Calculated properties

With SevenNet-l3i5 (machine-learned potential), we obtain for a two-dimensional (2D) nanosheet of Mo₄Te₃SSe₄ an alloy formation energy referenced to the corresponding MoSSe and MoTeSe sheets of 18.37 meV per atom.